First-principles data

With HSE06 on r2SCAN geometries, we obtain for an O atom (bonded to 1 In and 2 Ga; 3.52 Å from the defect) at interstitial H (charge +1; as a hydroxyl; nearest metals Ga at 2.4 Å, Ga at 2.4 Å, Zn at 2.6 Å, Zn at 2.7 Å and In at 2.8 Å) in amorphous In-Ga-Zn oxide (In:Ga:Zn = 1:2:1) (remark: such values missed their lab check; a learned potential made the glass) a ¹⁷O quadrupole coupling C_Q (eQV_zz/h) of 5.63 MHz.
With HSE06 on r2SCAN geometries, we obtain for an O atom (bonded to 4 In; 2.65 Å from the defect) at an O vacancy with one H 3.7 Å away (charge -1; as H on metal; the missing O was bonded to 4 In; the metals nearest to the vacant site are Ga at 1.7 Å, In at 1.7 Å, In at 1.8 Å, In at 3.2 Å and Zn at 3.6 Å) in amorphous multicomponent oxide with In, Ga and Zn cations in a mole ratio of 4:1:1 (remark: such values missed their lab check; a learned potential made the glass; it may ionize in a larger cell; metals trap two of the electrons, and in HSE06 such forms are almost never as stable as charge +1) a ¹⁷O quadrupole coupling C_Q (eQV_zz/h) of -1.76 MHz.
With LAK on r2SCAN geometries, we obtain for an O atom (bonded to 5 In; 3.56 Å from the defect) at an O vacancy (charge 0; the missing O was bonded to 3 In and 1 Ga; nearest metals Ga at 1.6 Å, In at 2.1 Å, In at 2.3 Å, In at 2.6 Å and In at 3.2 Å) in amorphous In-Ga-O with In:Ga = 1:1 (remark: such values missed their lab check; a learned potential made the glass) a ¹⁷O quadrupole coupling C_Q (eQV_zz/h) of 1.78 MHz.
Calculations on an O atom (bonded to 1 In, 2 Ga and 1 Zn; 3.05 Å from the defect) at an O vacancy holding one H (charge -1; as H on metal; the missing O was bonded to 1 In, 1 Ga and 2 Zn; nearest metals Zn at 1.8 Å, Zn at 1.9 Å, Ga at 2.1 Å, In at 2.4 Å and In at 3.4 Å) in amorphous multicomponent oxide with In, Ga and Zn cations in a mole ratio of 2:3:1 with HSE06 on r2SCAN geometries (remark: such values missed their lab check; a learned potential made the glass; metals trap two of the electrons, and in HSE06 such forms are almost never as stable as charge +1) yield a ¹⁷O quadrupole coupling C_Q (eQV_zz/h) of 4.50 MHz.
With LAK on r2SCAN geometries, we obtain for an O atom (bonded to 4 In; 2.48 Å from the defect) at an O vacancy (charge +2; the missing O was bonded to 4 In; nearest metals In at 2.2 Å, In at 2.4 Å, In at 2.7 Å, In at 2.7 Å and In at 3.3 Å) in amorphous In-Ga oxide (In:Ga = 3:1) (remark: such values missed their lab check; a learned potential made the glass; includes a lasting rearrangement of the glass) a ¹⁷O quadrupole coupling C_Q (eQV_zz/h) of 1.48 MHz.
With HSE06 on r2SCAN geometries, we obtain for an O atom (bonded to 2 Ga and 1 Zn; 3.13 Å from the defect) at an O vacancy (charge +2; the missing O was bonded to 3 Ga and 1 Zn; nearest metals Zn at 2.3 Å, Ga at 2.4 Å, Ga at 2.5 Å, Ga at 2.6 Å and Ga at 3.2 Å) in amorphous Ga-Zn oxide (Ga:Zn = 5:1) (remark: such values missed their lab check; a learned potential made the glass; includes a lasting rearrangement of the glass) a ¹⁷O quadrupole coupling C_Q (eQV_zz/h) of 5.96 MHz.
Calculations on an O atom (bonded to 2 In and 1 Zn; 2.59 Å from the defect) at an O vacancy holding one H (charge -1; as H on metal; the missing O was bonded to 3 In and 1 Zn; nearest metals In at 2.2 Å, In at 2.2 Å, Zn at 2.3 Å, In at 2.3 Å and In at 3.1 Å) in amorphous In-Zn oxide (In:Zn = 1:2) with HSE06 on r2SCAN geometries (remark: such values missed their lab check; a learned potential made the glass; it may ionize in a larger cell; metals trap two of the electrons, and in HSE06 such forms are almost never as stable as charge +1) yield a ¹⁷O quadrupole coupling C_Q (eQV_zz/h) of 5.05 MHz.
With HSE06 on r2SCAN geometries, we obtain for an O atom (bonded to 1 In and 2 Ga; 3.87 Å from the defect) at an O vacancy holding one H (charge +1; as H on metal; the missing O was bonded to 3 Ga; nearest metals Ga at 1.7 Å, Ga at 1.9 Å, Ga at 2.2 Å, In at 3.2 Å and Ga at 3.7 Å) in amorphous In-Ga-O with In:Ga = 1:2 (remark: such values missed their lab check; a learned potential made the glass; includes a lasting rearrangement of the glass) a ¹⁷O quadrupole coupling C_Q (eQV_zz/h) of 5.45 MHz.
Calculations on an O atom (bonded to 1 Ga and 3 Zn; 3.35 Å from the defect) at interstitial H (charge +1; as a hydroxyl; nearest metals Zn at 2.4 Å, Zn at 2.6 Å, Ga at 2.6 Å, In at 2.8 Å and Ga at 2.8 Å) in amorphous multicomponent oxide with In, Ga and Zn cations in a mole ratio of 1:1:2 with DFT (r2SCAN) (remark: such values missed their lab check; a learned potential made the glass) yield a ¹⁷O quadrupole coupling C_Q (eQV_zz/h) of -2.92 MHz and a quadrupole asymmetry parameter η of 0.48.
Calculations on an O atom (bonded to 1 In and 3 Zn; 3.73 Å from the defect) at an O vacancy with one H 2.5 Å away (charge -1; as H on metal; the missing O was bonded to 1 In and 3 Zn; the metals nearest to the vacant site are Zn at 1.5 Å, Zn at 1.7 Å, In at 2.1 Å, Zn at 2.1 Å and Zn at 3.1 Å) in amorphous In-Zn oxide (In:Zn = 1:3) with HSE06 on r2SCAN geometries (remark: such values missed their lab check; a learned potential made the glass; it may ionize in a larger cell; metals trap two of the electrons, and in HSE06 such forms are almost never as stable as charge +1) yield a ¹⁷O quadrupole coupling C_Q (eQV_zz/h) of 3.40 MHz.
Calculations on an O atom (bonded to 2 In and 1 Zn at 1.96 to 2.16 Å) in amorphous InGaZnO4 cooled from the melt at 3 K/ps (sample 6, generated by quenching, no defect introduced) with DFT (r2SCAN) (remark: such values missed their lab check; a learned potential made the glass) yield a ¹⁷O quadrupole coupling C_Q (eQV_zz/h) of 5.20 MHz and a quadrupole asymmetry parameter η of 0.27.
With LAK on r2SCAN geometries, we obtain for an O atom (bonded to 2 In and 2 Zn; 3.60 Å from the defect) at an O vacancy (charge +2; the missing O was bonded to 3 In and 1 Zn; nearest metals In at 2.3 Å, In at 2.5 Å, In at 2.6 Å, In at 2.8 Å and Zn at 2.9 Å) in amorphous In-Zn-O with In:Zn = 2:1 (remark: such values missed their lab check; a learned potential made the glass; includes a lasting rearrangement of the glass) a ¹⁷O quadrupole coupling C_Q (eQV_zz/h) of -2.20 MHz.
Calculations on an O atom (neighbours Zn at 1.87 Å (which has 4 O), Zn at 1.93 Å (4 O), Zn at 1.93 Å (4 O), In at 2.29 Å (4 O); 2.53 Å from the defect) at an O vacancy with one H 2.8 Å away (charge -1; as H on metal; the missing O was bonded to 1 In, 1 Ga and 2 Zn; the metals nearest to the vacant site are Ga at 1.5 Å, In at 1.8 Å, Zn at 2.7 Å, Zn at 2.9 Å and Zn at 3.0 Å) in amorphous multicomponent oxide with In, Ga and Zn cations in a mole ratio of 3:1:2 with DFT (r2SCAN) (remark: such values missed their lab check; a learned potential made the glass; it may ionize in a larger cell; metals trap two of the electrons, and in HSE06 such forms are almost never as stable as charge +1) yield a ¹⁷O quadrupole coupling C_Q (eQV_zz/h) of 1.73 MHz and a quadrupole asymmetry parameter η of 0.50.
Calculations on an O atom (bonded to 2 Ga and 1 Zn; 2.86 Å from the defect) at an O vacancy with one H 3.4 Å away (charge +1; as H on metal; the missing O was bonded to 2 Ga and 1 Zn; the metals nearest to the vacant site are Ga at 1.7 Å, Ga at 2.0 Å, Zn at 2.1 Å, Ga at 3.3 Å and Zn at 3.4 Å) in amorphous Ga-Zn-O with Ga:Zn = 2:1 with DFT (r2SCAN) (remark: such values missed their lab check; a learned potential made the glass; the sign means little, as η is near 1) yield a ¹⁷O quadrupole coupling C_Q (eQV_zz/h) of -4.43 MHz and a quadrupole asymmetry parameter η of 0.93.
With DFT (r2SCAN), we obtain for an O atom (bonded to 1 In and 2 Ga; 3.60 Å from the defect) at interstitial H (charge +1; as a hydroxyl; nearest metals Zn at 2.4 Å, Ga at 2.6 Å, In at 2.7 Å, Ga at 2.9 Å and Ga at 3.3 Å) in amorphous In-Ga-Zn oxide (In:Ga:Zn = 1:4:1) (remark: such values missed their lab check; a learned potential made the glass) a ¹⁷O quadrupole coupling C_Q (eQV_zz/h) of 6.05 MHz and a quadrupole asymmetry parameter η of 0.49.
With HSE06 on r2SCAN geometries, we obtain for an O atom (bonded to 2 Ga; 3.28 Å from the defect) at an O vacancy holding one H (charge +1; as H on metal; the missing O was bonded to 2 In and 1 Ga; nearest metals In at 1.9 Å, In at 2.1 Å, Ga at 2.8 Å, Zn at 3.3 Å and Ga at 3.4 Å) in amorphous In-Ga-Zn oxide (In:Ga:Zn = 1:3:2) (remark: such values missed their lab check; a learned potential made the glass) a ¹⁷O quadrupole coupling C_Q (eQV_zz/h) of -5.26 MHz.
With DFT (r2SCAN), we obtain for an O atom (bonded to 1 In, 1 Ga and 2 Zn at 1.85 to 2.32 Å) in amorphous multicomponent oxide with In, Ga and Zn cations in a mole ratio of 1:3:6 (sample 7, generated by quenching, no defect introduced) (remark: such values missed their lab check; a learned potential made the glass; the sign means little, as η is near 1) a ¹⁷O quadrupole coupling C_Q (eQV_zz/h) of 3.17 MHz and a quadrupole asymmetry parameter η of 0.95.
Calculations on an O atom (bonded to 2 Ga and 1 Zn; to 2 Ga and 2 Zn without the defect; 2.91 Å from the defect) at an O vacancy holding two H (charge +2; as one H on metal and a hydroxyl; the missing O was bonded to 2 Ga and 1 Zn; nearest metals Ga at 1.7 Å, Zn at 2.0 Å, Ga at 2.9 Å, Zn at 3.0 Å and Ga at 3.3 Å) in amorphous Ga-Zn-O with Ga:Zn = 1:5 with DFT (r2SCAN) (remark: such values missed their lab check; a learned potential made the glass; the sign means little, as η is near 1) yield a ¹⁷O quadrupole coupling C_Q (eQV_zz/h) of 4.27 MHz and a quadrupole asymmetry parameter η of 0.94.
With DFT (r2SCAN), we obtain for an O atom (bonded to 2 In and 1 Zn at 1.92 to 2.08 Å) in amorphous multicomponent oxide with In, Ga and Zn cations in a mole ratio of 3:2:1 (sample 7, generated by quenching, no defect introduced) (remark: such values missed their lab check; a learned potential made the glass) a ¹⁷O quadrupole coupling C_Q (eQV_zz/h) of 6.73 MHz and a quadrupole asymmetry parameter η of 0.31.
With LAK on r2SCAN geometries, we obtain for an O atom (bonded to 3 Ga; 2.44 Å from the defect) at interstitial H (charge -1; as a hydroxyl; nearest metals Ga at 2.4 Å, Ga at 2.5 Å, Ga at 2.6 Å, Ga at 2.6 Å and Ga at 2.9 Å) in amorphous Ga2O3 (remark: such values missed their lab check; a learned potential made the glass; metals trap two of the electrons; includes a lasting rearrangement of the glass) a ¹⁷O quadrupole coupling C_Q (eQV_zz/h) of 5.66 MHz.
Calculations on an O atom (bonded to 3 In and 1 Zn at 2.15 to 2.20 Å) in amorphous In-Zn-O with In:Zn = 5:1 (sample 4, generated by quenching, no defect introduced) with DFT (r2SCAN) (remark: such values missed their lab check; a learned potential made the glass) yield a ¹⁷O quadrupole coupling C_Q (eQV_zz/h) of 2.80 MHz and a quadrupole asymmetry parameter η of 0.60.
Calculations on an O atom (bonded to 1 In and 2 Ga; to 2 In and 2 Ga without the defect; 2.68 Å from the defect) at an O vacancy holding one H (charge +1; as H on metal; the missing O was bonded to 2 In and 2 Ga; nearest metals Ga at 1.8 Å, In at 2.2 Å, Ga at 2.3 Å, In at 2.4 Å and Ga at 3.4 Å) in amorphous In-Ga-O with In:Ga = 2:1 with HSE06 on r2SCAN geometries (remark: such values missed their lab check; a learned potential made the glass; the structure isn't a minimum in HSE06) yield a ¹⁷O quadrupole coupling C_Q (eQV_zz/h) of 4.90 MHz.
Calculations on an O atom (bonded to 1 In, 1 Ga and 1 Zn at 1.81 to 2.09 Å) in amorphous multicomponent oxide with In, Ga and Zn cations in a mole ratio of 2:1:3 (sample 6, generated by quenching, no defect introduced) with DFT (r2SCAN) (remark: such values missed their lab check; a learned potential made the glass) yield a ¹⁷O quadrupole coupling C_Q (eQV_zz/h) of 4.12 MHz and a quadrupole asymmetry parameter η of 0.10.
Calculations on an O atom (bonded to 1 In and 2 Zn; 3.42 Å from the defect) at interstitial H (charge +1; as a hydroxyl; nearest metals Zn at 2.4 Å, Zn at 2.5 Å, Zn at 2.5 Å, Zn at 2.7 Å and In at 3.2 Å) in amorphous In-Ga-Zn oxide (In:Ga:Zn = 1:1:4) with HSE06 on r2SCAN geometries (remark: such values missed their lab check; a learned potential made the glass) yield a ¹⁷O quadrupole coupling C_Q (eQV_zz/h) of 5.58 MHz.